First-principles data

surface reaction Ni(cyclo[CCHCHCHCH])(ads) → Ni(ads) + cyclo[CCHCHCHCH](ads) on NiAl(110) (Al/Ni termination) by RPBE//rev-vdW-DF2 (remark: this method puts whole depositions too far uphill) → surface reaction energy ΔE, each adsorbate in its own cell 0.87 eV
reaction Hf(N(CH3)2)(NH)* + H* → Hf(NH)* + HN(CH3)2* on Hf/N-terminated HfN(100) by r2SCAN+rVV10//rev-vdW-DF2 (remark: this method puts whole depositions too far uphill; the program warned about an electronic state) → surface reaction energy ΔE, each adsorbate in its own cell 1.89 eV